Calculated properties

Q: What does DFT-r2SCAN give for Ga7PtLa2 (P-4m2)?
A: The states at the Fermi level per eV per atom of its element (La 5d) is 0.54, the states at the Fermi level per eV per atom of its element (La 4f) is 0.12, the states at the Fermi level per eV per atom of its element (Pt 5d) is 0.28, the states at the Fermi level per eV per atom of its element (Ga 4s) is 0.053 and the states at the Fermi level per eV per atom of its element (Ga 4p) is 0.22.

Task: estimate the DFT-r2SCAN result for the 119Sn Mössbauer spectrum of Sn3AgHf5 (P6_3/mcm).
Answer: isomer shift against CaSnO3 or SnO2 (Sn) 1.61 mm/s, quadrupole splitting (Sn) -0.41 mm/s, field gradient Vzz (Sn) 4.86 ×10²¹ V/m² and field gradient's asymmetry (Sn) 0.41

Task: estimate the DFT-r2SCAN result for CuPtRhMn (Pmmm).
Answer: formation energy -0.33 eV/atom

Task: estimate the DFT-r2SCAN result for Cr2TbSi2 (I4/mmm).
Answer: wavelength (dip in reflectance) 460 nm and reflectance (dip in reflectance) 41 %

Task: estimate the DFT-r2SCAN result for Ni5Mn (Amm2).
Answer: shear modulus 83.0 GPa, Young's modulus 217 GPa, Poisson ratio 0.31, density 8.74 g/cm³, hydrostatic bulk modulus 190 GPa and universal anisotropy index 0.29

Q: What does DFT-r2SCAN give for Zn2Cu3 (C2/m)?
A: The shear modulus is 43.1 GPa, the Young's modulus is 117 GPa, the Poisson ratio is 0.36, the density is 8.72 g/cm³, the hydrostatic bulk modulus is 139 GPa and the universal anisotropy index is 5.1.

Task: estimate the DFT-r2SCAN result for Sc4O (Cmce).
Answer: mean Bader charge (Sc) 0.40 e and mean Bader charge (O) -1.59 e

Task: estimate the DFT-r2SCAN result for BiZrNbO6 (P-31c).
Answer: energy above hull 77 meV/atom, cohesive energy 6.20 eV/atom, density 6.54 g/cm³ and formation energy with spin-orbit coupling -2.646 eV/atom

Q: What does DFT-r2SCAN give for YCuAs2 (P4/nmm)?
A: The band centre from the Fermi level (filled shells, As 4p) is -3.27 eV.

Task: estimate the r2SCAN shifted to the HSE06 gap + SOC result for Mg3Fr2F8 (C2/m).
Answer: refractive index at long wavelengths 1.47, electronic permittivity 2.15, refractive index at 589 nm 1.47, birefringence at long wavelengths 0.018, birefringence at 589 nm 0.019 and Abbe number 82

Task: estimate the DFT-r2SCAN result for LaNiCuAs2 (I-4m2).
Answer: field gradient Vzz (As) 9.59 ×10²¹ V/m², field gradient's asymmetry (As) 0.10, quadrupole coupling size (As) 72.1 MHz and highest NQR line (As) 36.1 MHz

Task: estimate the DFT-r2SCAN result for SnGa2Pd8 (Immm).
Answer: interband ε2 (0.5 eV) 46, interband ε2 (0.75 eV) 34, interband ε2 (1 eV) 33, interband ε2 (1.25 eV) 32, interband ε2 (1.5 eV) 25 and interband ε2 (2 eV) 21

Q: What does DFT-r2SCAN give for Ga2Sr6N (P2_1/c)?
A: The electrons per atom (filled shells, Ga 4s) is 1.7, the band centre from the Fermi level (filled shells, Ga 4s) is -5.50 eV, the electrons per atom (filled shells, Ga 4p) is 3.4, the band centre from the Fermi level (filled shells, Ga 4p) is -0.78 eV, the electrons per atom (filled shells, N 2p) is 4.9 and the band centre from the Fermi level (filled shells, N 2p) is -2.08 eV.

Task: estimate the r2SCAN+U result for Li2Fe5(PO4)4 (P-1).
Answer: energy above hull 38 meV/atom and density 3.55 g/cm³

Q: What does DFT-r2SCAN give for BiNa2AtO6 (P2_1/c)?
A: The distance to the next valence band is 0.00 eV.

Q: What does DFT-r2SCAN give for RhTl3Na2F9 (P-3m1)?
A: The volume is 15.9 Å³/atom.

Task: estimate the DFT-r2SCAN result for Co4ScLaB4 (P4/mmm).
Answer: mean Bader basin volume (La) 20.4 Å³, mean Bader basin volume (Sc) 9.4 Å³, mean Bader basin volume (Co) 11.2 Å³ and mean Bader basin volume (B) 10.4 Å³

Task: estimate the r2SCAN+rVV10 shifted to the HSE06 gap result for KTlGeSe3 (C2/m).
Answer: refractive index at 589 nm (along b) 2.80, refractive index at 589 nm (at 26° from a) 2.88 and refractive index at 589 nm (at 59° from c) 3.05

Q: What does r2SCAN+U+rVV10 give for FeAgLiBr5 (C2/c)?
A: The Neel temperature is 25 K, the mean field temperature is 35 K, the Curie Weiss temperature is -28 K, the magnon bandwidth is 4.0 meV, the fastest magnon speed is 2.6 km/s and the slowest magnon speed is 0.90 km/s.

Q: What does DFT-r2SCAN give for AuAgBaS2 (Cmme)?
A: The bulk modulus is 57 GPa.

Q: What does HSE06 + SOC give for ZnWN2 (P63mc)?
A: The electron effective mass is 0.40 m_e.

Q: What does r2SCAN+rVV10 give for Sn2CdF6 (P-1)?
A: The electrons per atom (filled shells, F 2p) is 5.7 and the band centre from the valence band top (filled shells, F 2p) is -4.15 eV.

Task: estimate the r2SCAN+rVV10 result for the 119Sn Mössbauer spectrum of C8H19N3O2SSn2 (P-1).
Answer: mean isomer shift against CaSnO3 or SnO2 1.08 mm/s

Task: estimate the r2SCAN+rVV10 result for Sc2HCl3 (C2/m).
Answer: formation energy -1.87 eV/atom

Q: What does DFT-r2SCAN give for InNb4Ta (C2/m)?
A: The reflectance (450 nm) is 52 %, the reflectance (550 nm) is 57 %, the reflectance (633 nm) is 57 % and the reflectance (650 nm) is 58 %.

Task: estimate the r2SCAN+U+rVV10 result for MnGa2Br2Cl6 (C2/m).
Answer: energy above hull 1 meV/atom and density 3.12 g/cm³

Q: What does DFT-r2SCAN give for Cu2ZnAlSe4 (I-42m)?
A: The shear modulus is 23.5 GPa, the Young's modulus is 63.5 GPa, the Poisson ratio is 0.35, the density is 5.15 g/cm³, the hydrostatic bulk modulus is 70.2 GPa and the universal anisotropy index is 0.86.

Q: What does r2SCAN+rVV10 shifted to the HSE06 gap give for C6H2NF5 (Cc)?
A: The onset of direct absorption at 1 per μm is 5.09 eV, the calculated onset above band gap is 1.24 eV, the onset of direct absorption at 10 per μm is 5.15 eV, the direct absorption at 589 nm is 0.00 per μm and the efficiency of an ideal solar cell 0.5 μm thick by direct absorption is 0.0 %.

Q: What does r2SCAN+rVV10 give for C10H10N4O6Zn (P21/c)?
A: The electron effective mass is 2.80 m_e.

Q: What does DFT-r2SCAN give for SnHfPt2 (Cmcm)?
A: The colour CIELAB (L*) is 77, the colour CIELAB (a*) is -1, the colour CIELAB (b*) is 2 and the colour CIELAB (C*) is 3.

Task: estimate the r2SCAN+rVV10 result for C8H16Cl2CuHg2N8 (P-1).
Answer: elastic constant (C44) 5.6 GPa, elastic constant (C55) 4.7 GPa, elastic constant (C66) 5.7 GPa, elastic constant (C14) 0.1 GPa, elastic constant (C15) -0.4 GPa and elastic constant (C16) 0.5 GPa

Task: estimate the DFT-r2SCAN result for Fe4ScSi2 (Pnnm).
Answer: mean Bader charge (Sc) 1.60 e, mean Bader charge (Fe) -0.12 e and mean Bader charge (Si) -0.56 e